DFT results

## Ba1 Bi1 Ca1 O6 Y1 (F-43m)
DFT-PBE results
density: 6.008 g/cm³
mean distance to the nearest neighbour: 2.292 Å
lattice constant a: 8.580 Å
mean distance from the Bi site to its 6 nearest neighbours: 2.094 Å

## ordered Zr0.5Ti0.5Si (Pmmm)
DFT-PBEsol results
bulk modulus: 133 GPa

## Sn2SSe (Pmmn)
DFT-PBE results
lattice constant a: 4.195 Å
lattice constant b: 5.974 Å
lattice constant c: 8.394 Å
density: 5.502 g/cm³
mean distance to the nearest neighbour: 2.935 Å

## Co1 Pd1 Sn4 (P4/mmm), cell parameters taken from CoNiSn4
r2SCAN+rVV10 results
density of states within about 0.2 eV of the Fermi level: 0.295 states/eV per atom

## Ba2 O6 Sn1 Zr1 (P4/mmm)
SevenNet-0 (machine-learned potential) results
volume: 15.1 Å³/atom

## Cl1 P1 W1, two-dimensional structure, biaxial strain ε_∥ = +4%
rSCAN results
calculated smallest direct gap: 0.623 eV

## Hf1 S2 Se2 V1 (P-3m1)
WC results
magnetic moment: 0.19 μB/atom

## SrIrCd4 (Pmma), +1.5% biaxial strain in the (001) plane
DFT-PBEsol results
density of states within about 0.4 eV of the Fermi level: 0.444 states/eV per atom
energy relative to the unstrained cell: 2.443 meV/atom
mean in-plane stress, positive in tension: 1.172 GPa

## ordered InSe0.5S0.5, two-dimensional structure, biaxial strain ε_∥ = +1.2%
HSE06@PBE results
calculated band gap: 2.13 eV

## ordered GaSe0.5S0.5, two-dimensional structure, biaxial strain ε_∥ = +1%
vdW-DF-cx results
calculated band gap: 1.78 eV

## fcc elemental rhodium, at a pressure of 9 GPa
DFT-PBEsol results
lattice constant a: 3.748 Å
density: 12.98 g/cm³
mean distance to the nearest neighbour: 2.650 Å
shortest distance from Rh to its first shell of neighbours: 2.650 Å
longest distance from Rh to its first shell of neighbours: 2.650 Å
change in volume: -2.784 %
measured: Rh (Fm-3m) at ambient pressure: density = 12.44 g/cm³ (at STP); Rh (fcc, Fm-3m) at ambient pressure: a = 3.8 Å (298 K)

## Fe1 Mn1 O6 Sr2 (P4/mmm), (001) in-plane biaxial strain of -0.75%
DFT-PBEsol results
lattice constant a: 3.765 Å
lattice constant c: 7.638 Å
density: 5.860 g/cm³
mean distance to the nearest neighbour: 2.043 Å
shortest distance from O to its first shell of neighbours: 1.882 Å
longest distance from O to its first shell of neighbours: 1.913 Å